DFT results

Formula	Space group	Functional	Reflectance (450 nm) [%]	Reflectance (550 nm) [%]	Reflectance (633 nm) [%]	Reflectance (650 nm) [%]
erbium molybdenum carbide (Er2Mo2C3)	C2/m	DFT (r2SCAN)	42	43	44	45
ScPd9In2	P4/mmm	DFT (r2SCAN)	63	64	56	56
NiPtZn2 intermetallic	Pmmn	DFT (r2SCAN)	54	57	56	55
Ba2AuBi3 intermetallic	Pmm2	r2SCAN+rVV10	42	43	45	44